Simulation summary

bare GaN(10-10), band of the antisymmetric N-C stretch of CH3 bonded to N (mixed with the rock of CH3 bonded to N; the higher in wavenumber of 2 such; 2 modes per cell) at the reacting site after the step Hf(NMe2)4 → Hf(NMe2)3* + NMe2*, 1.0 nm² cell by DFT-PBEsol (remark: the product may have lower forms) -> mean bond distance of the stretching bonds 1.463 Å
a Ga vacancy near the interface of pseudomorphic Al0.25Ga0.75N on GaN(0001), 6.1 Å into the Al0.25Ga0.75N from interface 2, the N face, (000-1), of GaN against Al0.25Ga0.75N, at a site bonded to 4 N by HISS (remark: one site in one model; the defect moves or rebonds away from this site; includes a wider rearrangement of the stack; not converged with the cell's size; the same calculation in HSE06 missed its lab check) -> Et − Ev (+4/+3), GaN 0.41 eV, Et − Ev (+3/0), GaN 0.96 eV
F diffusion along the Σ7 (321)[-111] symmetric tilt grain boundary in bcc W by DFT-PBEsol (remark: the same calculation in r2SCAN missed its lab check) -> Ea along [1̄11], with any defect formation energy included 0.41 eV, Ea along [14̄5], with any defect formation energy included 3.23 eV, activation energy difference relative to bulk diffusion, along the easiest direction -0.63 eV, lowest grain-boundary diffusion activation energy relative to bulk, including the segregation energy -3.70 eV
reaction AlH(CH₃)₂* → AlH(CH₃)* + CH₃* on Al-terminated θ-CuAl₂(001) precovered with 2.2 dmap per nm², 1.83 nm² cell, dmap: 1-dimethylamino-2-propoxide by optB88-vdW//rev-vdW-DF2 (remark: the same calculation in rev-vdW-DF2 missed its lab check on clean surfaces' barriers; the layer rearranges into a higher form than its reference, and a lower one may exist; the surface itself rearranges) -> energy barrier for the surface reaction from the adsorbed initial state 0.91 eV
α-cristobalite SiO2(101) with 4.9 single silanols per nm², band of the umbrella of CH3 bonded to Al (2 modes per cell) at the reacting site after the step O-SiMe3* + AlMe3 → O-AlMe2* + SiMe4 (earlier: SiMe3(NMe2) binds at O-H and loses NMe2 as HNMe2), 1.6 nm² cell by rev-vdW-DF2 (remark: not checked against measurements; the product may have lower forms) -> IR intensity per cell with the field normal to the surface 9.0 km/mol
RuF₄ on Al/Ru-terminated RuAl(110) by detailed balance with unit sticking on optB88-vdW//rev-vdW-DF2 (remark: the same calculation in rev-vdW-DF2 missed its lab check on binding energies; some starts fell apart, so it may be short-lived) -> log10 of the desorption rate constant in s⁻¹ at 200 °C -38.6, log10 of the desorption rate constant in s⁻¹ at 300 °C -28.6, log10 of the desorption rate constant in s⁻¹ at 400 °C -21.7
the reaction Si3H8* → SiH3SiH2* + SiH3* on Si-terminated NbSi2(10-12) precovered with 5.2 I per nm², 1.53 nm² cell by RPBE//rev-vdW-DF2 (remark: the layer rearranges into a higher form than its reference, and a lower one may exist; an adsorbed state may be short-lived; DFT didn't follow the whole path) -> reverse activation barrier from the separately adsorbed products 2.08 eV
C (Fd-3m), N on C's site, net spin 0 μB at charge +1 and 1 μB at charge 0 by DFT (r2SCAN) (remark: such energies were too low in their lab check) -> Eem for electron capture at q = +1 (vertical, if radiative) 0.44 eV, Franck-Condon photoionization energy for electron release from charge 0 2.78 eV, vertical emission energy for radiative hole capture at charge state 0 1.58 eV, Franck-Condon photoionization energy for hole release from charge +1 3.91 eV
the reaction Ir(C2H4)2(acac)(g) + 7 H2O(g) → Ir(s) + 9 CO(g) + 29/2 H2(g), acac: acetylacetonate by CCSD(T) with measured sublimation enthalpies -> heat of reaction at 298 K (ΔH) 9.79 eV
Sb-doped ZnTe (F-43m, 6.25% of Te sites substituted, 1.1×10²¹ cm⁻³), periodic impurity array (q = 0), undoped r2SCAN+rVV10 latt. params., w/o SOC by DFT (r2SCAN) (remark: not checked against measurements) -> E_VBM − EF 0.203 eV, Fermi level position below the conduction band minimum 1.951 eV
β-Si3N4 (P63/m), P on Si's site next to interstitial O, net spin 1 μB at charge 0 and 0 μB at charge -1 by hybrid DFT (HSE06) (remark: it has rearranged away from the named sites; such energies were too low in their lab check) -> Eem for electron capture at q = 0 (vertical, if radiative) 3.17 eV, Franck-Condon photoionization energy for electron release from charge -1 5.01 eV, vertical emission energy for radiative hole capture at charge state -1 0.76 eV, Franck-Condon photoionization energy for hole release from charge 0 2.59 eV
clean Ge(111)-2x2, adatom model, reaction SiH2I2(g) → SiH2I* + I* (dissociative adsorption; SiH2I goes to the Ge rest atom and I to the Ge adatom) at an adatom and the nearest rest atom (bare Ge and bare Ge), 1.66 nm² slab cell by rev-vdW-DF2//r2SCAN+rVV10 (remark: not checked against measurements) -> adsorption energy before reaction (negative if bound) -0.52 eV, E_rxn (product vs. separated reactants) -1.35 eV